Ba₂Au₄ZnGa₃ (P4̄m2, tetragonal) was studied in DFT-r2SCAN, where its formation energy equals -0.61 eV/atom.
Within DFT-r2SCAN, RbNaZrO₃ (C2/c, monoclinic) is found to have a formation energy of -2.71 eV/atom.
RbTlCaBr4 (I4mm) was studied in r2SCAN+rVV10, where its formation energy equals -1.79 eV/atom.
Within DFT-r2SCAN, Li3TbY2Se6 (C2/m) is found to have a formation energy of -1.96 eV/atom.
Mg3ZrNi4 (P4/mmm) was studied in DFT-r2SCAN, where its formation energy equals -0.16 eV/atom.
Within r2SCAN+U, Rb₂NpO₄ (I4/mmm, tetragonal) is found to have a formation energy of -2.65 eV/atom.
MnAlF₅ (Cmcm, orthorhombic) was studied in r2SCAN+U, where its formation energy equals -3.47 eV/atom.
CsCu₂AuS₂ (C2/m, monoclinic) was studied in r2SCAN+rVV10, where its formation energy equals -0.58 eV/atom.
Within r2SCAN+rVV10, K8BaSe6 (I-42m) is found to have a formation energy of -1.37 eV/atom.
ZrTi2Cu (Immm) was studied in DFT-r2SCAN, where its formation energy equals 0.01 eV/atom.
Within DFT-r2SCAN, RhPtIn₂ (P4/mmm, tetragonal) is found to have a formation energy of -0.49 eV/atom.
PdCuZn₃ (Pnma, orthorhombic) was studied in DFT-r2SCAN, where its formation energy equals -0.30 eV/atom.
Within DFT-r2SCAN, SrPd₃Si₂ (Imma, orthorhombic) is found to have a formation energy of -0.78 eV/atom.
Cr₃O₈ (Pnnm, orthorhombic) was studied in r2SCAN+U, where its formation energy equals -1.65 eV/atom.
AcScAu₂Ge₂ (P3̄m1, trigonal) was studied in DFT-r2SCAN, where its formation energy equals -0.85 eV/atom.
BaAs2P (C2/m) was studied in r2SCAN+rVV10, where its formation energy equals -0.80 eV/atom.